Compound, Symmetry, System, Method, Calculated minimum vertical band gap [eV]
rhombohedral ordered InP0.5As0.5, "R3m, rhombohedral", +3% biaxial strain parallel to (0001), r2SCAN+D3(BJ), 0.227